At the r2SCAN+rVV10+SOC level, the (1 0 0) face of AuAg2In (space group #119) (8.3 Å film) (remark: doubtful) shows a density of states within about 0.2 eV of the Fermi energy of 0.304 states/eV per atom.